DFT results

Within DFT (r2SCAN), a (10-12)-oriented AgScS2 surface [P-3m1, No. 164] (S termination above AgSc) is found to have a tensile surface stress averaged over directions of 0.0 N/m.